Simulation summary

We ran r2SCAN+rVV10 on monoclinic HgGa2Cl8 (space group C2/m) and found that its electron effective mass in a direction tilted 7 degrees from the a axis is 0.71 mₑ, its effective electron mass in the b direction is 1.2 mₑ and its electron mass 7° off the ab-plane normal is 1.2 mₑ.
When Ba6As2PO (space group P21/c) is calculated with r2SCAN+rVV10, the net spin moment is 0.1 μB per atom.